Compound	Space group	Case	Functional	Result
TiCuGe	P-62m	on the lattice of TiPdGe	r²SCAN-L	calculated VBM–CBM gap 0.0 eV
Ti4C2GeZn	P-6m2	-	SevenNet-l3i5 (machine-learned potential)	volume 14 A^3/atom